First-principles data

Crystal, Space group, Case, Theory, Remark, Result
AlCd2NS2, Cmc21, on the lattice of Zn2AlNS2, r2SCAN+rVV10, -, calculated minimum direct energy gap 2.532 eV
MnMgTeO6, P312, at 2 GPa, DFT-HSE06, not the ground state, magnetic moment per atom 0.33 μB/atom
Ga7InSe7S, P3m1, at 6 GPa, DFT (LDA), -, electron band mass 0.33 m0
TiW3S7Se, P3m1, -, rev-vdW-DF2, -, volume per atom 18.5 A^3/atom
Mg6YLu, P4/mmm, on the lattice of LuYIn6, DFT-PBEsol, doubtful, electronic density of states near the Fermi level (within about 0.2 eV) 0.857 states/eV per atom
AgHfF6, R-3, -, DFT-r2SCAN, -, lattice parameter a 5.295 Å; lattice constant c 14.96 Å; density ρ 5.489 g/cm^3; mean nearest-neighbour distance 2.019 Å
Sn2Si5, R3m, on the lattice of Ge2Si5, DFT-PBEsol, -, calculated electronic band gap 0.00 eV
Pt4NbSe8Te2, P3m1, -, DFT-r2SCAN, -, calculated electronic band gap 0.00 eV